DFT results

| compound | space group | method | remark | mixing enthalpy with respect to Pmm2 HfTi2Nb3N6 and Pmm2 HfTi2Ta3N6 [meV per atom] |
|---|---|---|---|---|
| HfTi2Ta2NbN6 | Pmm2 | DFT-PBE | doubtful: the cell and its end members may not have kept one structure | -2.787 |